First-principles data

LaCu5 (F-43m) was studied in LDA+SOC, where its density of states N(E) averaged over approximately EF ± 0.2 eV equals 0.465 states/eV per atom. Within DFT-PBEsol, Mo3Pt2NiSi3 (P3m1) is found to have a density of states N(E) averaged over approximately EF ± 0.2 eV of 0.601 states/eV per atom, a Voigt–Reuss–Hill shear modulus of 26.30 GPa, a polycrystalline Young's modulus (Hill) of 75.41 GPa, a C11 of 217.5 GPa, a C12 of 190.4 GPa and a C13 of 152.6 GPa. Within DFT-PBEsol, U2Pt2Sn (P4/mbm) (+1.5% shear strain between [100] and [001]) is found to have a density of states N(E) averaged over approximately EF ± 0.2 eV of 2.701 states/eV per atom, a spin polarization ratio near the Fermi energy of 74.87 %, a maximum spin magnetic moment on a single atom of 1.622 μ_B, a strain energy per atom of 0.568 meV per atom and a shear stress component of 0.583 GPa. Within DFT-r2SCAN, TiNb2Cd (P42/mmc) is found to have a density of states N(E) averaged over approximately EF ± 0.2 eV of 1.271 states/eV per atom.